First-principles data

We ran HSE06+SOC on conduction electrons in Na2Ti3O7-type Ti3Li2O7 and found that its Seebeck coefficient at 900 K (doping 1e+18 per cm³) is -786 μV/K, its Seebeck coefficient at 900 K (doping 1e+19 per cm³) is -587 μV/K, its Seebeck coefficient at 900 K (doping 1e+20 per cm³) is -390 μV/K and its Seebeck coefficient at 900 K (doping 1e+21 per cm³) is -197 μV/K.
When AuAgY2O4 [P-6m2, hexagonal] (at a temperature of 300 K) is calculated with DFT-r2SCAN, the lattice thermal conductivity is 13 W/(m K), the isotopically pure lattice thermal conductivity is 13 W/(m K), the lattice thermal conductivity in 100 nm grains is 7.5 W/(m K), the lattice thermal diffusivity is 6.2 mm²/s, the isochoric heat capacity is 2.09 MJ/(m³ K) and the heat capacity weighted anharmonic linewidth percent of frequency is 1.6.
We ran DFT-r2SCAN on D019 MoRh3 [P63/mmc] and found that its percent change of axes for 1 percent of volume (a) is 0.36 and its percent change of axes for 1 percent of volume (c) is 0.28.
When YCrS3 [Pnma] is calculated with DFT-r2SCAN, the rms displacement along one axis at 0 K (Y) is 0.041 Å, the rms displacement along one axis at 0 K (Cr) is 0.042 Å and the rms displacement along one axis at 0 K (S) is 0.050 Å.
We ran HSE06+SOC on valence-band holes in BiB4O9H3 [P-1, triclinic] and found that its Seebeck coefficient at 300 K (doping 1e+18 per cm³) is 679 μV/K, its Seebeck coefficient at 300 K (doping 1e+19 per cm³) is 481 μV/K, its Seebeck coefficient at 300 K (doping 1e+20 per cm³) is 282 μV/K and its Seebeck coefficient at 300 K (doping 1e+21 per cm³) is 88 μV/K.
We ran r²SCAN+U on NiPO4 [Pnma, orthorhombic] and found that its mean phonon frequency is 468 cm-1, its Debye temperature of the mean phonon frequency is 898 K, its widest phonon gap is 223 cm-1, its zero point energy is 87.1 meV/atom and its isochoric specific heat at 298 K is 0.651 J/(g K).
We ran DFT-r2SCAN on LaRhO3 [Pnma] (at 600 K) and found that its frequency below which heat is carried in 100 nm grains (50%) is 75 cm-1 and its frequency below which heat is carried in 100 nm grains (90%) is 236 cm-1.
We ran DFT-r2SCAN on Sc3GeS2 [Immm, orthorhombic] and found that its rms displacement at 298 K (Sc, a) is 0.080 Å, its rms displacement at 298 K (Sc, b) is 0.079 Å, its rms displacement at 298 K (Sc, c) is 0.080 Å, its rms displacement at 298 K (Ge, a) is 0.072 Å, its rms displacement at 298 K (Ge, b) is 0.068 Å and its rms displacement at 298 K (Ge, c) is 0.070 Å.
When Pb2TeO5 [C2/c] is calculated with DFT-r2SCAN, the highest polar longitudinal frequency is 706 cm-1.
We ran r²SCAN+rVV10 on VBaCsS4 [Pnma, orthorhombic] (at a temperature of 300 K) and found that its median free path (heat carriers) is 10 nm, its median speed (heat carriers) is 1.7 km/s and its median lifetime (heat carriers) is 6.2 ps.
When Sr2GeS8O28 [P21/c, monoclinic] is calculated with DFT-r2SCAN, the electronic permittivity is 2.34, the ionic permittivity is 2.82, the refractive index is 1.53, the birefringence is 0.020, the reflectance below the gap is 0.044 and the electronic polarisability is 41.4 Å³ per formula unit.
When AuAsSe [Pca21] (at 300 K) is calculated with r²SCAN+rVV10, the median free path (heat carriers) is 68 nm, the median speed (heat carriers) is 1.8 km/s and the median lifetime (heat carriers) is 36 ps.